Calculations on Pd4Te (Fdd2, #43) with r²SCAN yield an average partial charge on palladium by Bader partitioning of -0.10 e and an average partial charge on tellurium by Bader partitioning of 0.42 e.

With r²SCAN+rVV10, we obtain for koettigite (Zn3(AsO4)2·8H2O) an effective mass of electrons of 0.44 m0.